Computed values

Cs2SrI3Cl (space group Immm), on the lattice of Cs2CaI3Cl; r2SCAN+D4; lowest zone-center optical phonon frequency (negative if imaginary) -37.54 cm-1; average ε_∞ 2.923; isotropically averaged refractive index n(λ → ∞) 1.710
SrAgAsO4 (space group Cmcm); MACE-MPA-0+D3(BJ) (machine-learned potential); formation energy from the elements -1.82 eV per atom